Simulation summary

regular Si-N bond in the near-interface region of Si3N4 on the polar surfaces of Al0.25Ga0.75N, 1.1 Å into the amorphous Si3N4 from interface 2, the N face, (000-1), of Al0.25Ga0.75N against Si3N4, total charge 0, reaction: among the atoms of Si-N + a free H atom, a step that forms N-H
functional: r2SCAN
remark: one path at one site in one model; a more direct path may be much lower; an end point may not be fully relaxed; the start is hardly a minimum; the climb out of an intermediate well exceeds this barrier; more than one step, with one saddle converged; not checked against measurements
Ea (forward): 0.02 eV

ordered Ga0.875Al0.125As [F-43m], tungsten in an interstitial position, chemically ordered alloy
functional: HSE06
remark: a lower state may be missing; this method missed its lab check on levels
photoluminescence linewidth at room temperature for recombination of a valence-band hole with the defect in charge state 0: 0.22 eV

amorphous ternary oxide containing gallium and zinc in a mole ratio of 2 to 1, O atom (neighbours Ga at 1.85 Å (which has 4 O), Ga at 1.88 Å (4 O), Zn at 1.97 Å (4 O)), defect-free cell from quench 8, reconstructed into a lower-energy geometry, 1 eV spectral smearing, energy scale anchored to the experimental peak of ZnO
functional: r²SCAN with a full core hole
remark: not checked against measurements; a learned potential made the glass
cross section at the 1st of 2 maxima in the O K-edge NEXAFS spectrum: 1.36 Mb
O K-edge absorption cross section at the 2nd of 2 peaks: 0.40 Mb

*CH3CH2I → *CH3CHI + *H on CH2CHCH2*-precovered Ru(0001), 2.9 CH2CHCH2* nm⁻², cell cross-section 1.02 nm^2
functional: r²SCAN+rVV10//rev-vdW-DF2
remark: not checked against measurements; an adsorbed state may be short-lived
surface reaction energy ΔE, each adsorbate in its own cell: 0.07 eV

the reaction IrCp(CO)2* → Ir(cyclo[CCHCHCHCH])(CO)2* + H* on Al/Ir-terminated IrAl(110)
functional: harmonic transition-state theory on r²SCAN+rVV10//rev-vdW-DF2
remark: the same calculation in rev-vdW-DF2 missed its lab check on barriers; an adsorbate's ring lies on the surface, and has nearly left its metal
log₁₀(k_−1/s⁻¹), reverse step, per site with θ = 1 for each reacting adsorbate, T = 300 °C: 3.9

tetragonal (P42/nmc) phase of HfO2 doped with La on 12.5% of cation sites, with 3.12% of the O sites vacant for charge compensation, epitaxially strained to the (001) plane of the polar phase at +2% biaxial strain, in its own lowest-energy orientation, single Hf28La4O62 SQS
functional: PBEsol
remark: the same calculation in r2SCAN+rVV10 missed its lab check; the tetragonal cell is distorted, and is tetragonal only on average
direction-averaged clamped-strain static permittivity: 33.1
static εzz at fixed strain, z along the film normal and the fourfold axis normal to z: 40.7
minimum principal static dielectric constant (clamped, constant strain): 23.4
middle eigenvalue of the static dielectric tensor at fixed strain: 30.1
largest principal static dielectric constant at fixed strain: 45.8

transition state of the gas-phase protolysis Mo((CH3)3CN)2Cl2 + N2H4 → Mo((CH3)3CN)2(NH2NH)Cl + HCl, S = 0 pathway, step 2 of 2
functional: ωB97X-D3(BJ)
separation of the hydrogen and chlorine atoms between which the reaction forms a bond: 1.29 Å
Mayer bond order (MBO) of the H–Cl bond created during the reaction: 0.93

amorphous ternary oxide containing indium and gallium in a mole ratio of 1 to 5, O atom (bonded to 1 In and 2 Ga; 3.13 Å from the defect) at interstitial H (charge +1; as a hydroxyl; nearest metals Ga at 2.5 Å, Ga at 2.6 Å, In at 2.8 Å, Ga at 2.8 Å and Ga at 2.8 Å)
functional: r2SCAN
remark: such values missed their lab check; a learned potential made the glass; includes a lasting rearrangement of the glass
¹⁷O QCC (C_Q): 5.32 MHz
EFG tensor asymmetry: 0.46

Mo60N15O25 in amorphous form, rapidly cooled from the liquid state
functional: PBEsol
remark: a learned potential made the glass
typical N–N NN distance: 2.99 Å
characteristic distance from N to its nearest O neighbour: 2.71 Å
characteristic distance from N to its nearest Mo neighbour: 1.99 Å
typical O–O NN distance: 2.64 Å
characteristic distance from O to its nearest Mo neighbour: 2.03 Å
typical Mo–Mo NN distance: 2.58 Å

a-In–Ga–Zn–O with cation ratio In:Ga:Zn = 2:1:3, In atom (bonded to 6 O at 2.07 to 2.49 Å), no defects, quench #6
functional: LAK on r²SCAN geometries
remark: such values missed their lab check, which had only other elements; a learned potential made the glass
C_Q(¹¹⁵In): -214 MHz

regular Hf-O bond near the interface of HfSiO4-covered Si(001), 1.4 Å into the amorphous HfSiO4 from interface 1, the upper (001) face of Si against HfSiO4, total charge 0, reaction: Hf-O + H2 → Hf-H + H-O
functional: HISS
remark: one path at one site in one model; not checked against measurements
initial-state energy relative to the isolated neutral site and gas-phase H2: 0.23 eV
apparent reaction barrier measured from the isolated neutral site and gaseous H2: 2.70 eV
final-state energy relative to the isolated neutral site and gas-phase H2: 2.50 eV

ZrSiO4 [I41/amd], P on Si's site, charge -2, spin 1/2, about C1 symmetry, nucleus: O with 1 P at 1.83 Å and 2 Zr at 2.04 to 2.09 Å, 1.83 Å from the atom with the most spin
functional: PBEsol on HSE06 geometries
remark: this charge is never the stable one
¹⁷O Fermi contact term: -103 MHz
¹⁷O anisotropic HFCC A_aniso (A∥ = A_iso + 2A_aniso): -14.4 MHz
net spin within the atom's Voronoi cell: 0.107 electrons

bare Cu2O(111), reaction TiCl4 → TiCl3* + Cl* (dissociative adsorption), slab area 1.24 nm² per cell
functional: rev-vdW-DF2//r²SCAN+rVV10
remark: not checked against measurements; includes a rearrangement of the surface; other bonds change too
adsorption energy E_ads of the reactant (negative = exothermic): -2.75 eV

hydroxylated monoclinic HfO2(-111), with 2.3 terminal OH and 2.3 bridging OH per nm², reaction O-H* + O-Si(SiCl3)Cl2* → (O)2Si(SiCl3)Cl* + HCl (later ligand exchange; following O-H* + Si2Cl6 → O-Si(SiCl3)Cl2* + HCl; the grafted Si is bonded to one OH of the surface; SiCl3 = trichlorosilyl), 1.31 nm² cell
functional: r²SCAN+rVV10
remark: a surface group had already gained or lost an atom, unlike in the equation; the saddle covers only part of the step; the starting fragment isn't quite the equation's
TS bond length of the new H-Cl bond: 1.54 Å
TS bond length of the scissile O-H bond: 1.23 Å
TS bond length of the scissile Si-Cl bond: 2.78 Å
lower bound on the magnitude of the unstable-mode frequency at the transition state: 615 1/cm

reaction Al(iPr-amd)I* → Al(iPr-amd)* + I* on Al-terminated NiAl(100), iPr-amd: N,N'-diisopropylacetamidinate
functional: harmonic transition-state theory on r²SCAN+rVV10//rev-vdW-DF2
remark: the same calculation in rev-vdW-DF2 missed its lab check on barriers; the barrier may be far too high, as the top wasn't joined to the reactant; no saddle, as the path falls straight to the products
log10 k_fwd (s⁻¹) at 200 °C: 7.9
log10 k_fwd (s⁻¹) at 300 °C: 8.7
log10 k_fwd (s⁻¹) at 400 °C: 9.3
log₁₀(k_−1/s⁻¹), reverse step, per site with θ = 1 for each reacting adsorbate, T = 300 °C: 6.1

elementary step SiH2I2* → SiHI2* + H* on NiSi(111) (Ni/Si termination, Cl precoverage 6.9 nm⁻²), cell cross-section 1.16 nm^2
functional: rev-vdW-DF2
breaking Si-H bond distance at the TS: 2.33 Å
magnitude of the imaginary vibrational wavenumber at the saddle point, slab kept rigid: 200 1/cm
q_ads(TS), net Bader charge: -0.18 e
ZPVE correction to the forward barrier height: -0.07 eV

V2AlC [P63/mmc], Y migration by the vacancy mechanism, on Al's site, paired with a vacancy of Al
functional: optB86b-vdW on r²SCAN geometries
remark: the same calculation in r2SCAN missed its lab check; an upper bound
activation energy for diffusion with a frozen-in vacancy concentration: 0.47 eV

tungsten interstitial in amorphous Si2N2O, charge state 0, averaged over the lowest-energy site in each cell
functional: r2SCAN
remark: not checked against measurements; a learned potential made the glass; the guest binds to a flaw of the glass in some cells
insertion energy relative to bulk W: 3.58 eV
solution energy referenced to the isolated W atom: -4.35 eV

Cl-terminated Ge(111) (one Cl per top Ge atom) with 3.2 Cl per nm² additionally adsorbed, removal of one surface atom as GeCl2(g), 1.25 nm^2 surface supercell
functional: HSE06//r²SCAN+rVV10
remark: not checked against measurements; a rebuilt layer, which a real surface needn't reach; an upper bound
ΔE_removal at the most favorable site found, with any ligands drawn from the surface: 0.55 eV

amorphous ternary oxide containing indium and zinc in a mole ratio of 2 to 1, O atom (of a hydroxyl; neighbours In at 2.07 Å (which has 5 O), In at 2.15 Å (6 O); H at 0.989 Å; 0.99 Å from the defect) at interstitial H (charge +1; as a hydroxyl; nearest metals Zn at 2.4 Å, In at 2.6 Å, In at 2.7 Å, In at 2.7 Å and Zn at 3.0 Å)
functional: LAK ΔSCF on r²SCAN geometries
remark: a learned potential made the glass; includes a lasting rearrangement of the glass; without the cell's charged background, about 0.2 eV higher per unit of positive charge
core-electron binding energy shift ΔCEBE of O 1s from the O mean in the defect-free film: 1.49 eV

zinc-blende ZnSe [F-43m], Cl on Se's site next to interstitial H, charge 0, C2v symmetry, atom: the defect's H, with 2 Zn as neighbours
functional: r2SCAN
Zn-H-Zn angle: 165 deg

alpha-quartz SiO2 [P3221], C on O's site next to interstitial Cu, net spin 2 μB at charge +1 and 1 μB at charge 0
functional: HSE06
remark: the spin is unsure
charge-state transition level (+/0) referenced to the VBM: 3.15 eV
charge-state transition level (+/0) under the CBM: 4.68 eV

Si(001)–Si2N2O interface, N atom (bonded to 4 Si at 1.79 to 1.93 Å; 4.4 Å from the defect's centre; 0.6 Å into the amorphous Si2N2O from the interface) at an N vacancy (charge +1; 3.2 Å into the amorphous Si2N2O from the interface) in a stack
functional: r²SCAN ΔSCF on HSE06 geometries
remark: atoms' shifts narrowly missed their lab check; one small model of the interface
N 1s binding energy shift relative to the average inside the defect-free amorphous Si2N2O: 1.40 eV

the (101)[010] symmetric tilt grain boundary in C11b MoSi2, pulled along its normal at 0 K with the lateral lattice held, 30-site bicrystal 3.2 Å across at its narrowest with boundaries 15 Å apart, 450 eV cutoff, strain counted from the clean bicrystal's length, tension positive
functional: PBEsol
normal stress at 15.75% elongation: 39.0 GPa